Simulation summary

rock-salt AgCl [Fm-3m], (001) face, 5.6-Å-thick slab by DFT (PBEsol) => ionization energy 5.86 eV [measured: AgCl (Fm-3m): ionisation energy 7.55 eV (UPS)]
monoclinic ordered SnS1.4Se0.6 [Cm], two-dimensional (2D) nanosheet, 1-layer-thick film by vdW-DF-cx => ionization energy 6.22 eV
diamond cubic Si, (001) face, 15.0 Å slab, dangling bonds saturated with H by HSE06@PBE => ionization energy 5.26 eV
zinc-blende AlSb, (110) face, 6.6-Å-thick slab by DFT (PBE) => ionization energy 4.90 eV [measured: ionisation energy 5.15 eV (single crystal, (110) face, photoelectric threshold)]